{"formula": "Cs2PbS2O8", "sg": "R-3m, no. 166", "xc": "DFT-LDA", "electron effective mass [electron masses]": 1.16}
{"formula": "Rb4AuHCl2", "sg": "P2/m, no. 10", "xc": "LDA (VWN)", "electron effective mass [electron masses]": 0.44}
{"formula": "K2AuCuS2", "sg": "C2/m, no. 12", "xc": "r2SCAN+D4", "electron effective mass [electron masses]": 0.36}
{"formula": "NaAlS2", "sg": "R-3m, no. 166", "xc": "mBEEF", "electron effective mass [electron masses]": 0.43}